DFT results

formula & case & method & remark & result \\
\hline
clean (111) facet of Cu & reaction C6H4N3* + H2O → benzotriazole + OH* at a full inhibitor layer of benzotriazole (bound by benzotriazole → C6H4N3* + ½ H2; 4.7 per nm²), 1.48 nm² supercell, gas pressure 10 Pa & transition-state theory on r²SCAN+rVV10 & this method missed its lab check on layers' densities and losses & log10 of the reactive uptake coefficient at 250 °C -5.9 \\
reaction of WOF4 with HCl to form WOClF3 and HF in the gas phase & - & transition-state theory with Eckart tunneling on ωB97M-V//ωB97X-D3(BJ) & this method missed its lab check on rates & log10(k_∞/k_coll) at 100 °C -10.9; log10(k_∞/k_coll) at 200 °C -9.4; log10(k_∞/k_coll) at 300 °C -8.4; log10(k_∞/k_coll) at 400 °C -7.7 \\
gas-phase abstraction CuI + H → Cu + HI & - & transition-state theory with Eckart tunneling on ωB97M-V//ωB97X-D3(BJ) & not checked against measurements; in ωB97M-V at 300 °C it's limited by collisions, so only an upper bound; overstated, as the saddle lies below the reactants; the pair may be trapped as a complex & log10(k_∞/k_coll) at 100 °C 0.0; log10(k_∞/k_coll) at 200 °C 0.0; log10(k_∞/k_coll) at 300 °C -0.1; log10(k_∞/k_coll) at 400 °C -0.1 \\
amorphous Al2O3 with 7.2 OH per nm² & reaction C6H13S* + H2 → HexSH + H* at a full inhibitor layer of hexanethiol (bound by HexSH + OH* → C6H13S* + H2O; 4.5 per nm²), 1.11 nm² cell, gas at 10 Pa & transition-state theory on r²SCAN+rVV10 & this method missed its lab check on layers' densities and losses; an upper limit; one patch of a glass that a learned potential made; the slab has a lower form & log10 of the reactive uptake coefficient at 250 °C -18.8 \\
the gas-phase oxidative addition Ir(acac)(CO)2 + HCl → IrH(acac)Cl(CO)2 & acac: acetylacetonate & transition-state theory with Eckart tunneling on ωB97M-V//ωB97X-D3(BJ) & this method missed its lab check on rates; may be far slower at low pressure & log10(k_∞/k_coll) at 100 °C -15.0; log10(k_∞/k_coll) at 200 °C -12.7; log10(k_∞/k_coll) at 300 °C -11.1; log10(k_∞/k_coll) at 400 °C -10.0 \\
gas-phase reaction Si(CH3)2(N(CH3)2)2 + C6H5OH → Si(CH3)2(OC6H5)(N(CH3)2) + HN(CH3)2 & second reactant: a molecular model of a phenolic hydroxyl; surface modeled: an oxidised carbon mask, or a resist & transition-state theory with Eckart tunneling on ωB97M-V//ωB97X-D3(BJ) & not checked against measurements; part of the path wasn't followed, so the barrier may be higher & log10(k_∞/k_coll) at 100 °C -13.9; log10(k_∞/k_coll) at 200 °C -12.6; log10(k_∞/k_coll) at 300 °C -11.7; log10(k_∞/k_coll) at 400 °C -11.0 \\
bare W(110) & reaction Hf(NO3)4 → HfN3O10* + O* + NO* (in which further bonds part too), 1.13 nm² cell, gas at 10 Pa & transition-state theory on rev-vdW-DF2//r²SCAN+rVV10 & this method missed its lab check on sticking probabilities; a lower, reacted state exists; an upper limit; no saddle was found & log10 of the reactive uptake coefficient at 250 °C 0.0 \\
the gas-phase ligand exchange Rh(MeCp)(chd) + AlH3 → RhH(chd) + AlH2(MeCp) & chd: 1,3-cyclohexadiene & transition-state theory with Eckart tunneling on ωB97M-V//ωB97X-D3(BJ) & not checked against measurements; in ωB97M-V at 300 °C it's limited by the products' separation, so only an upper bound; one step's saddle wasn't found in DFT & log10(k_∞/k_coll) at 100 °C -18.0; log10(k_∞/k_coll) at 200 °C -13.6; log10(k_∞/k_coll) at 300 °C -10.7; log10(k_∞/k_coll) at 400 °C -8.7 \\
reaction of TiCl4 with CH3OH to form Ti(CH3O)Cl3 and HCl in the gas phase & - & transition-state theory with Eckart tunneling on ωB97M-V//ωB97X-D3(BJ) & this method missed its lab check on rates & log10(k_∞/k_coll) at 100 °C -7.0; log10(k_∞/k_coll) at 200 °C -6.5; log10(k_∞/k_coll) at 300 °C -6.1; log10(k_∞/k_coll) at 400 °C -5.8 \\
the gas-phase protolysis MoOCl4 + (CH3)2NNH2 → MoO(CH3N(CH3)NH)Cl3 + HCl & - & transition-state theory with Eckart tunneling on ωB97M-V//ωB97X-D3(BJ) & this method missed its lab check on rates; overstated, as the saddle lies below the reactants & log10(k_∞/k_coll) at 100 °C -0.1; log10(k_∞/k_coll) at 200 °C -0.8; log10(k_∞/k_coll) at 300 °C -1.7; log10(k_∞/k_coll) at 400 °C -2.4 \\
the gas-phase reaction Hf(CH3)2Cp2 + SiH3OH → Hf(OSiH3)(CH3)Cp2 + CH4 & second reactant: a molecular model of a lone silanol, in its smallest model; surface modeled: silica & transition-state theory with Eckart tunneling on ωB97M-V//ωB97X-D3(BJ) & not checked against measurements & log10(k_∞/k_coll) at 100 °C -9.2; log10(k_∞/k_coll) at 200 °C -8.7; log10(k_∞/k_coll) at 300 °C -8.4; log10(k_∞/k_coll) at 400 °C -8.2 \\
the gas-phase protolysis BBr3 + HCl → BBr2Cl + HBr & - & transition-state theory with Eckart tunneling on ωB97M-V//ωB97X-D3(BJ) & this method missed its lab check on rates & log10(k_∞/k_coll) at 100 °C -15.5; log10(k_∞/k_coll) at 200 °C -13.0; log10(k_∞/k_coll) at 300 °C -11.3; log10(k_∞/k_coll) at 400 °C -10.1 \\
β-Si3N4(0001) slab carrying 6.0 OH and 6.0 NH surface groups per nm² & reaction O-H* + MoCl5 → O-MoCl4* + HCl, 1.50 nm² supercell, gas pressure 10 Pa & transition-state theory on HSE06-D3(BJ)//r²SCAN+rVV10 & r2SCAN+rVV10 missed its lab check on sticking probabilities; a higher saddle may lie on the way; the slab has a lower form & log10 of the reactive uptake coefficient at 250 °C -4.6 \\
the gas-phase reaction Si(CH3)3(OCH3) + Si(NH2)4 → Si(CH3)3(NHSi(NH2)3) + CH3OH & second reactant: a molecular model of an amino group; surface modeled: silicon nitride & transition-state theory with Eckart tunneling on ωB97M-V//ωB97X-D3(BJ) & not checked against measurements & log10(k_∞/k_coll) at 100 °C -25.3; log10(k_∞/k_coll) at 200 °C -21.3; log10(k_∞/k_coll) at 300 °C -18.7; log10(k_∞/k_coll) at 400 °C -16.9 \\
gas-phase reaction CH3CH2SH + Si(OCH3)(OSiH3)3 → Si(OH)(OSiH3)3 + CH3CH2SCH3 & second reactant: a molecular model of a methoxy group; surface modeled: silica & transition-state theory with Eckart tunneling on ωB97M-V//ωB97X-D3(BJ) & not checked against measurements & log10(k_∞/k_coll) at 100 °C -46.7; log10(k_∞/k_coll) at 200 °C -38.3; log10(k_∞/k_coll) at 300 °C -32.8; log10(k_∞/k_coll) at 400 °C -28.9 \\
reaction of HfF4 with HCOOH to form Hf(HCOO)F3 and HF in the gas phase & - & transition-state theory with Eckart tunneling on ωB97M-V//ωB97X-D3(BJ) & this method missed its lab check on rates; overstated, as the saddle lies below the reactants & log10(k_∞/k_coll) at 100 °C -2.6; log10(k_∞/k_coll) at 200 °C -3.1; log10(k_∞/k_coll) at 300 °C -3.4; log10(k_∞/k_coll) at 400 °C -3.5 \\
oxidative addition IrCl(CO)2(g) + H2O(g) → IrH(OH)Cl(CO)2(g) & - & transition-state theory with Eckart tunneling on ωB97M-V//ωB97X-D3(BJ) & this method missed its lab check on rates; may be far slower at low pressure & log10(k_∞/k_coll) at 100 °C -9.6; log10(k_∞/k_coll) at 200 °C -8.6; log10(k_∞/k_coll) at 300 °C -8.0; log10(k_∞/k_coll) at 400 °C -7.4 \\
the gas-phase abstraction Ru(C2H5)Cp(CO)2 + CH3 → Ru(C2H4)Cp(CO)2 + CH4 & - & transition-state theory with Eckart tunneling on ωB97M-V//ωB97X-D3(BJ) & not checked against measurements & log10(k_∞/k_coll) at 100 °C -9.3; log10(k_∞/k_coll) at 200 °C -8.4; log10(k_∞/k_coll) at 300 °C -7.7; log10(k_∞/k_coll) at 400 °C -7.2 \\
a-HfO2 (6.7 OH/nm²) & reaction OH* + Hthd → thd* + H2O (Hthd = 2,2,6,6-tetramethyl-3,5-heptanedione (enol)), 2.39 nm² supercell, gas pressure 10 Pa & transition-state theory on rev-vdW-DF2//r²SCAN+rVV10 & this method missed its lab check on sticking probabilities; no saddle was found; one patch of a glass that a learned potential made; with estimated vibrations & log10 of the reactive uptake coefficient at 250 °C -0.5 \\
vapor-phase conversion of PtCl2(CO)2 and Al(CH3)3 into Pt(CH3)Cl(CO)2 and Al(CH3)2Cl by exchange of ligands & - & transition-state theory with Eckart tunneling on ωB97M-V//ωB97X-D3(BJ) & not checked against measurements; overstated, as the saddle lies below the reactants & log10(k_∞/k_coll) at 100 °C -6.0; log10(k_∞/k_coll) at 200 °C -6.0; log10(k_∞/k_coll) at 300 °C -5.9; log10(k_∞/k_coll) at 400 °C -5.9 \\
a-SiO2 (4.1 OH/nm²) & reaction Ru(PhEt)(Et-chd) → Ru(PhEt)* + Et-chd (with further changes of bonds; Ru(PhEt)(Et-chd) = (1-ethyl-1,4-cyclohexadiene)(ethylbenzene)ruthenium), 1.45 nm² supercell, gas pressure 10 Pa & transition-state theory on r²SCAN+rVV10 & this method missed its lab check on sticking probabilities; a higher saddle may lie on the way; a lower path may exist; one patch of a glass that a learned potential made; other bonds change too; the products lie above the transition state; the slab has a lower form & log10 of the reactive uptake coefficient at 250 °C -9.0 \\
vapor-phase conversion of TaI5 and SiH2Cl2 into TaHI4 and SiHCl2I by exchange of ligands & - & transition-state theory with Eckart tunneling on ωB97M-V//ωB97X-D3(BJ) & not checked against measurements & log10(k_∞/k_coll) at 100 °C -15.4; log10(k_∞/k_coll) at 200 °C -13.4; log10(k_∞/k_coll) at 300 °C -12.2; log10(k_∞/k_coll) at 400 °C -11.2 \\
gas-phase reaction Al(CH3)3 + cyclo[OSiH2OSiH2] → Al(OSiH2OSiH2CH3)(CH3)2 & second reactant: a molecular model of a siloxane ring of two Si; surface modeled: silica & transition-state theory with Eckart tunneling on ωB97M-V//ωB97X-D3(BJ) & not checked against measurements; overstated, as the saddle lies below the reactants & log10(k_∞/k_coll) at 100 °C 0.0; log10(k_∞/k_coll) at 200 °C -0.2; log10(k_∞/k_coll) at 300 °C -0.7; log10(k_∞/k_coll) at 400 °C -1.3 \\
clean (110) facet of Mo & reaction MoCl5 → MoCl4* + Cl* at a full inhibitor layer of trimethoxy(phenyl)silane (bound by SiPh(OMe)3 → SiC9H13O3* + ½ H2; 1.3 per nm²), less one molecule per cell,, 1.54 nm² supercell, gas pressure 10 Pa & transition-state theory on optB88-vdW//r²SCAN+rVV10 & not checked against measurements; an upper limit; with estimated vibrations & log10 of the reactive uptake coefficient at 400 °C 0.0 \\